{"compound": "Y6C3Se2S", "space_group": "#12", "system": "at 4.5 GPa", "method": "PBEsol", "density of states within about 0.4 eV of the Fermi energy [states/eV per atom]": 0.158}
{"compound": "PtRb2Se2", "space_group": "#71", "system": "+2.4% biaxial strain in the (100) plane", "method": "HSE06", "calculated band-gap energy [eV]": 2.00}
{"compound": "TaLaSrBaO6", "space_group": "#8", "method": "r2SCAN", "CBM effective mass [m₀]": 0.92}
{"compound": "TaRb2SBr5", "space_group": "#107", "method": "PBEsol", "V/N [Å3/atom]": 31.3}